DFT results

compound & space group & system & functional & result \\
\hline
Co-Pt-Pd-Ni compound CoPtPdNi & No. 47 & substitutional aluminum on the nickel site, 25% Al & PBEsol & density of states within about 0.4 eV of the Fermi level 1.331 states/eV per atom; spin polarisation near the Fermi level -66.59 %; net spin moment of the cell 12.17 μB; largest spin moment on one atom 1.972 μB \\
Ag2F & P-3m1 & O substituting for F, 1 in 9 & LDA & density of states within about 0.4 eV of the Fermi level 0.117 states/eV per atom \\